Formula & System & Functional & Remark & Closest approach d_min of the incident particle to any F atom [Å] & Closest approach d_min of the incident particle to any Si atom [Å] & Energy of the most energetic Si recoil in the target [eV] & Energy of the most energetic F recoil in the target [eV] \\
\hline
Si(100)-(2×1) surface with all dimers doubly occupied by F (one per dimer atom) & one impact of a neutral 25 eV F atom, incident at 0° to the surface normal, trajectory 1.31 Å and 0.63 Å from two Si atoms at depths of 2.5 Å and 3.9 Å below the top respectively, 0 K slab & r2SCAN molecular dynamics & one trajectory, not a mean & 2.10 & 1.12 & 21.93 & 0.25 \\